Task: estimate the GGA-PBEsol result for F solute at the (11-24)[1-100] STGB in hcp Ru (areal solute density 1.55 atoms/nm²) (remark: the same calculation in r2SCAN missed its lab check).
Answer: segregation energy from its most stable site in bulk Ru (negative if bound) (most stable site) -1.96 eV

Q: What does LAK on r2SCAN geometries give for a Ga atom (neighbours O at 1.85, 1.91, 1.92, 1.93 and 2.11 Å; nearest metal Ga at 2.82 Å; 4.23 Å from the defect) at an O vacancy (charge +1; the missing O was bonded to 1 In and 2 Ga; nearest metals In at 2.1 Å, Ga at 2.2 Å, Ga at 2.4 Å, Ga at 2.8 Å and Ga at 2.8 Å) in amorphous oxide of In and Ga in the atomic ratio 1:5 (remark: a learned potential made the glass; this form is never the stable one in HSE06)?
A: The net s spin on the atom (in its PAW sphere) is 0.002 electrons, the net p spin on the atom (in its PAW sphere) is 0.001 electrons and the net d spin on the atom (in its PAW sphere) is 0.000 electrons.

Task: estimate the binary-encounter-Bethe (BEB) theory on Hartree-Fock orbitals with an ωB97M-V threshold result for gaseous Zr(OMe)4(NCMe) (name: (acetonitrile)tetramethoxozirconium) (remark: not checked against measurements).
Answer: electron-impact ionization rate coefficient (Maxwellian electrons, kT = 2 eV) 6e-16 m³/s, electron-impact ionization rate coefficient (Maxwellian electrons, kT = 3 eV) 4.7e-15 m³/s, electron-impact ionization rate coefficient (Maxwellian electrons, kT = 5 eV) 3.1e-14 m³/s and electron-impact ionization rate coefficient (Maxwellian electrons, kT = 10 eV) 1.7e-13 m³/s

Task: estimate the r²SCAN result for an O atom (bonded to 3 Ga; 3.90 Å from the defect) at interstitial H (charge -1; as H on metal; nearest metals Ga at 1.5 Å, Ga at 2.5 Å, Ga at 2.8 Å, Ga at 3.0 Å and Ga at 3.2 Å) in amorphous Ga2O3 (remark: not checked against measurements; a learned potential made the glass; usually not the lowest form at this charge; includes a lasting rearrangement of the glass; without the cell's charged background, about 0.2 eV higher per unit of positive charge; with the core hole its sign may differ).
Answer: initial-state O 1s binding-energy shift (relative to its element's mean in the defect-free film) -0.08 eV and initial-state O 1s binding-energy shift (relative to the same atom without the defect) -0.06 eV

Task: estimate the DD-PBE0 on HSE06 geometries result for substitutional S next to N at an interstitial site in diamond cubic Si (charge 0, spin 1/2, about Cs symmetry, nucleus: Si with 4 Si at 2.36 to 2.37 Å, 5.91 Å from the atom with the most spin, mean of 2 alike) (remark: the cell is far too small for this state).
Answer: net spin on the atom (in its Voronoi cell) 0.010 electrons

Task: estimate the HSE06 on r2SCAN geometries result for an In atom (bonded to 5 O; 3.93 Å from the defect) at interstitial H (charge -1; as H on metal; nearest metals Zn at 1.7 Å, Zn at 1.8 Å, In at 2.9 Å, Zn at 3.0 Å and Zn at 3.2 Å) in amorphous oxide of In and Zn in the atomic ratio 1:2 (remark: such values missed their lab check, which had only other elements; a learned potential made the glass; usually not the lowest form at this charge; the sign means little, as η is near 1).
Answer: quadrupole coupling C_Q of ¹¹⁵In -156 MHz

Task: estimate the ωB97M-V/C-PCM//B3LYP-D4 result for the SiH2F-SiH3 + ClO⁻ reaction in water (Si–Si bond oxidation, silicon cluster model) (+3 explicit H₂O, c(etchant) = 1 mol/L, stepwise oxidation, alternative to the most favorable path found) (remark: this method missed its lab check; only the oxidant's O transfer was searched, and its Cl transfer may be much faster).
Answer: Gibbs energy barrier at 25 °C (largest rise from the reactants or any minimum reached first) 46.4 kJ/mol

Task: estimate the r2SCAN+rVV10//rev-vdW-DF2 result for splitting of chemisorbed Al(CH2CHCH2)Cl into adsorbed Al(CH2CHCH2) and a chlorine adatom on Al-terminated Ni2Al3(10-11) (remark: the same calculation in rev-vdW-DF2 missed its lab check).
Answer: activation barrier from the adsorbed reactant 0.21 eV

Task: estimate the rev-vdW-DF2 result for NO(ads) on Mo(110) with an initial EtCp coverage of 2.3 per nm² (surface cell area 1.75 nm²) (remark: this method missed its lab check on clean surfaces).
Answer: adsorption energy (negative if bound) -3.76 eV

Q: What does rev-vdW-DF2 give for an ordered monolayer of the carboxylic acid C12H24O2 (R-COOH → RCOO* + ½ H2, R = undecyl) on pristine (111) facet of Ni (3.85 × 10¹⁴ molecules/cm², 1 per cell) (remark: not checked against measurements; uncertain by about 0.2 μB)?
A: The change in the ferromagnetic slab's spin moment on coating is 0.1 μB per molecule.

Task: estimate the r2SCAN+rVV10 result for the reaction OH* + H* → O* + H2(g) (elimination from an adsorbed fragment; the group's H leaves with the other site's H, and its O atom bonds to that site) at two bonded surface atoms (Al-OH and N-H) on otherwise bare AlN(10-10) surface (1.23 nm² supercell) (remark: its k-points omit Γ, so the gap may be too wide).
Answer: highest occupied level of the slab (before the step, relative to vacuum) -6.06 eV, lowest unoccupied level of the slab (before the step, relative to vacuum) -2.61 eV, highest occupied level of the slab (after the step, with any gaseous product gone, relative to vacuum) -5.90 eV and lowest unoccupied level of the slab (after the step, with any gaseous product gone, relative to vacuum) -2.66 eV

Q: What does r2SCAN+rVV10 on rev-vdW-DF2 geometries give for an ordered monolayer of the phosphonic acid C6H6F9O3P (R-PO(OH)2 → RPO3H* + ½ H2, R = 1H,1H,2H,2H-perfluorohexyl) on pristine (111) facet of Al (3.63 × 10¹⁴ molecules/cm², 1 per cell) (remark: not checked against measurements; a thicker slab binds a little more weakly)?
A: The reaction energy per molecule (from the uncoated surface and the gas, negative if favourable) is -3.05 eV.